According to ωB97M-V/SMD//B3LYP-D4 with no outer waters, [Hf(O2)(OH)3(H2O)2]⁻(aq) (distorted pentagonal bipyramidal, singlet, ligand bound by 2 O; ligand, in any protonation state: peroxide) has an intrinsic atomic orbital partial charge on hafnium of 1.62 e, an IAO charge on the O2 ligand of -1.22 e, a ⟨q_IAO⟩ of the H₂O ligands of 0.15 e, a mean partial charge per coordinated hydroxide in the intrinsic atomic orbital basis of -0.57 e and an IAO charge on the most positive H of 0.432 e.
According to ωB97M-V/SMD//B3LYP-D4 with no outer waters, the neutral complex [Hf(C3H2O4)(OH)2(H2O)3] in water (distorted pentagonal bipyramidal, singlet, ligand bound by 2 carboxyl O; ligand, in any protonation state: malonate) has an intrinsic atomic orbital partial charge on hafnium of 1.73 e, an intrinsic atomic orbital charge on the malonate ligand of -1.32 e, a ⟨q_IAO⟩ of the H₂O ligands of 0.19 e, a mean partial charge per coordinated hydroxide in the intrinsic atomic orbital basis of -0.48 e and an IAO charge on the most positive H of 0.443 e.
At the ωB97M-V/SMD//B3LYP-D4 with no outer waters level, aqueous [HfF3(OH)2(H2O)]⁻ (octahedral, singlet) shows an intrinsic atomic orbital partial charge on hafnium of 1.78 e, an average F ligand charge (IAO) of -0.63 e, a mean partial charge per coordinated hydroxide in the intrinsic atomic orbital basis of -0.53 e, an intrinsic atomic orbital (IAO) charge of the aqua ligand of 0.17 e and an IAO charge on the most positive H of 0.436 e.